r2SCAN meta-GGA predicts that Hf2N6Ti3Zr [C2/m, #12] has a unit cell dimension a of 5.411 angstrom, a length of lattice vector b of 9.373 angstrom, a unit cell dimension c of 5.361 angstrom, a density of 8.767 g/cm³, a nearest-neighbor distance averaged over all atoms of 2.170 angstrom and a conventional unit-cell parameter β of 109.7 deg.